Computed values

| formula | method | remark | density of states within about 0.2 eV of the Fermi level [states/eV per atom] |
|---|---|---|---|
| B2 RhAl | SCAN | doubtful | 0.221 |